{"compound": "a-InGaZnO₄", "system": "O atom (neighbours Ga at 1.82 Å (which has 4 O), In at 2.10 Å (4 O), In at 2.11 Å (6 O)), sample 7, generated by quenching, no defect introduced, smeared by 1 eV, energy axis anchored to the peak position measured for ZnO", "method": "r²SCAN with half a core hole", "remark": "not checked against measurements; a learned potential made the glass", "peak cross-section of the O K-edge absorption (1st of 4 peaks) [Mb]": 0.79, "peak cross-section of the O K-edge absorption (2nd of 4 peaks) [Mb]": 1.17, "peak cross-section of the O K-edge absorption (3rd of 4 peaks) [Mb]": 0.94, "peak cross-section of the O K-edge absorption (4th of 4 peaks) [Mb]": 0.39}